Simulation summary

Pr3Al4Si6 [P-3m1] / DFT (r2SCAN) (remark: 4f moments left out) / total magnetic moment per atom: 0.00 μ_B/atom
SiC6As2H18Cl4 [P2_1/c] / DD-r2SCANH with spin-orbit coupling / offset of the lowest direct gap above the band gap computed with DD-r²SCANH: 0.09 eV
(102) FeCo3Al2 surface [P4/mmm] / RPBE / E_surf: 2.17 J m-2
(10-14) Fe4AlSi3 surface [R3] / DFT (r2SCAN) / E_surf: 2.17 J m-2
NiRuGa2 [P4/mmm] / DFT (r2SCAN) / formation enthalpy: -0.40 eV atom⁻¹
CaCdTi2O6 [R3] / DFT (r2SCAN) / incompressibility: 160 GPa
ScNiZn [Pnma], (100) surface, no spin / r2SCAN+rVV10 / E_surf: 1.91 J m-2
YGa3 [P6_3/mmc] / DFT (r2SCAN) / total magnetic moment per atom: 0.00 μ_B/atom
Ir3Sn4 [Pnma], (100) surface / DFT (PBEsol) / E_surf: 1.00 J m-2
Y3InO6 [R-3] / derived from HSE06, and from the study of doping limits (r2SCAN, against HSE06's band edges) / width of the Fermi-level window between the doping limits: 3.67 eV
SrEr2Se4 [P2/m], (001) surface / r2SCAN+rVV10 / E_surf: 0.65 J m-2
MgPdAl6 [P4/mmm] / DFT (r2SCAN) / incompressibility: 81 GPa
(111) Zr8C3N2 surface [C2/m] / r2SCAN+rVV10 / workfunction: 3.31 eV
(331) half-Heusler TiNiSb surface / DFT (r2SCAN) / E_surf: 1.23 J m-2
Mg3Pd2Ga9 [Immm] / r2SCAN+rVV10 / total magnetic moment per atom: 0.00 μ_B/atom
(105) TiTcGa surface [I4mm] / DFT (r2SCAN) (remark: may be polar) / E_surf: 2.28 J m-2